Calculated properties

Crystal; Symmetry; System; Functional; Remark; Result
orthorhombic Sc6Au5Ag (010); Cmmm, #65; 14.3 Å slab; r²SCAN; -; average DOS within approximately ±0.2 eV of the Fermi level 0.806 states/eV per atom
tetragonal Co3Cu4; I4mm, #107; -; GGA-PBEsol; -; "average DOS within approximately ±0.2 eV of the Fermi level 0.878 states/eV per atom; spin polarisation near the Fermi level -62.28 %; maximum atom-resolved spin moment 1.637 Bohr magnetons"
Ba3LaO4; I4/mmm; (100) surface, 13.4 Å film; HSE06; -; average DOS within approximately ±0.2 eV of the Fermi level 0.271 states/eV per atom
rhombohedral Sc4AgIn2Ga (10-10); R-3m, #166; 5.6 Å slab; GGA-PBEsol; -; average DOS within approximately ±0.2 eV of the Fermi level 1.208 states/eV per atom
orthorhombic Nb3SiN (110); Cmcm, #63; 9.4 Å slab; HSE06; -; average DOS within approximately ±0.2 eV of the Fermi level 0.383 states/eV per atom
tetragonal Ba2AgO4 (001); I4/mmm, #139; 19.3 Å slab; optB86b-vdW; -; average DOS within approximately ±0.2 eV of the Fermi level 0.319 states/eV per atom
hexagonal Ti2Al (10-10); P-62m, #189; 8.7 Å slab; r2SCAN+D3(BJ)-ATM; -; average DOS within approximately ±0.2 eV of the Fermi level 0.748 states/eV per atom
tetragonal V2Fe3Al; P4/mmm, #123; -; r²SCAN; -; "average DOS within approximately ±0.2 eV of the Fermi level 0.584 states/eV per atom; spin polarisation near the Fermi level 66.27 %; Hill shear modulus 121.2 GPa; E_VRH 301.8 GPa; elastic stiffness constant C11 383.5 GPa; elastic stiffness constant C12 106.4 GPa"
HfAgZn; P-6m2; (11-20) surface, 9.0 Å film; r²SCAN; -; average DOS within approximately ±0.2 eV of the Fermi level 0.936 states/eV per atom
cubic Ba2AuCu (110); Fm-3m, #225; 8.2 Å slab; r²SCAN; doubtful; average DOS within approximately ±0.2 eV of the Fermi level 1.004 states/eV per atom
UAsS; P4/nmm; (001) surface, 7.9 Å film; TM; -; "average DOS within approximately ±0.2 eV of the Fermi level 0.992 states/eV per atom; spin polarisation near the Fermi level 80.02 %; maximum atom-resolved spin moment 2.356 Bohr magnetons"
hexagonal Hf6PtTe2 (10-10); P-62m, #189; 13.2 Å slab; r²SCAN; -; average DOS within approximately ±0.2 eV of the Fermi level 0.806 states/eV per atom
hexagonal Hf3Rh2NiGa3 (10-10); P-62m, #189; 6.1 Å slab; SOGGA; doubtful; average DOS within approximately ±0.2 eV of the Fermi level 0.993 states/eV per atom
hexagonal ZrAuIn; P-62m, #189; -; r²SCAN; -; average DOS within approximately ±0.2 eV of the Fermi level 0.450 states/eV per atom
monoclinic Sr3Cu2Ga7 (100); C2/m, #12; 13.7 Å slab; r2SCAN+rVV10; doubtful; average DOS within approximately ±0.2 eV of the Fermi level 0.365 states/eV per atom
cubic TaRuCoZn (110); F-43m, #216; 4.2 Å slab; r²SCAN; doubtful; average DOS within approximately ±0.2 eV of the Fermi level 0.867 states/eV per atom